Calculated properties

ScYRb$_2$Se$_2$S$_2$ in P2/m, monoclinic by LDA → energy of mixing from Rb2YScSe4 and Rb2YScS4 in the P2/m structure 5.085 meV/atom